Q: What does r2SCAN on r2SCAN+rVV10 geometries give for a surface Ga atom (bonded to 3 O, and to O of the adsorbate; 2.0 Å below the adsorbate-free surface's top heavy atom) beside reacted MoO2Cl2 (split into ClMoO2 (on Ga and O) and Cl (on Zn)) on InGaZnO4 (amorphous, bare surface) (coverage 0.86 per nm²) (remark: one small patch, and a learned potential made the glass; other products may be lower)?
A: The Bader charge of Ga (ground state) is 1.88 e and the Bader charge of Ga (with the core hole, counting its charge) is 2.27 e.

Q: What does DFT (r2SCAN) give for a vacancy on the O sublattice complexed with O-site S in monoclinic gallium(III) oxide (charge +2, on the O site with 4 Ga at 1.87 to 2.07 Å and the O site with 3 Ga at 1.84 to 1.94 Å, atom: Ga with 4 O at 1.84 to 2.16 Å and 1 S at 2.23 Å, 2.2 Å from the defect)?
A: The Bader charge of Ga (ground state) is 1.81 e and the change in the Bader charge of Ga (from the perfect crystal) is -0.19 e.

Task: estimate the DFT (r2SCAN) result for a vacancy on the N sublattice complexed with a vacancy on the Ga sublattice in α-gallium(III) nitride (charge -2, atom: Ga with 3 N at 1.96 to 1.99 Å, 1.8 Å from the defect) (remark: the vacancy's electrons may be shared out unevenly).
Answer: Bader charge of Ga (ground state) 1.21 e and change in the Bader charge of Ga (from the perfect crystal) -0.40 e

Q: What does DFT (r2SCAN) give for As-site O complexed with Ga-site B in zincblende gallium(III) arsenide (charge +1, atom: Ga with 1 O at 1.99 Å and 3 As at 2.42 to 2.55 Å, 2.0 Å from the defect)?
A: The Bader charge of Ga (ground state) is 0.92 e and the change in the Bader charge of Ga (from the perfect crystal) is 0.25 e.